DFT results

| crystal | space group | case | functional | conduction band minimum below the vacuum level [eV] |
|---|---|---|---|---|
| Na3CoO3 | P-1 | (100) slab, outermost layer Na, subsurface Na and 2 O, from the bulk band edges | HSE06 | 0.28 |